1. Al3BP4 (R3m): DFT-PBEsol energy of formation -0.34 eV/atom
2. CaSnTi$_{2}$O$_{6}$ (Amm2): DFT (LDA) energy of formation -3.06 eV/atom
3. WNi$_{3}$Cu$_{2}$ (P4/mmm): AM05 energy of formation 0.02 eV/atom
4. LuAs2O4Cl (P4/mmm): DFT-PBEsol energy of formation -1.83 eV/atom
5. Rb2HgBr3Cl (Cm): DFT-HSE06 energy of formation -1.40 eV/atom
6. KYO$_{2}$ (P6$_{3}$/mmc): r2SCAN+D3(BJ)-ATM energy of formation -3.07 eV/atom
7. In$_{2}$AlP$_{2}$As (P-3m1): TM (remark: doubtful: it includes the strain energy of another functional's geometry) energy of formation -0.12 eV/atom
8. NbNO (I4$_{1}$md): r2SCAN+rVV10 energy of formation -1.94 eV/atom
9. Cs$_{2}$NaP (P6$_{3}$/mmc): DFT-r2SCAN energy of formation -0.36 eV/atom
10. ordered In$_{0.75}$Al$_{0.25}$P$_{0.25}$As$_{0.75}$ (R3m): DFT (LDA) energy of formation -0.27 eV/atom
11. NbNiGe (P4/nmm): rSCAN energy of formation -0.49 eV/atom
12. ScHfPtPd (F-43m): DFT-PBEsol energy of formation -0.93 eV/atom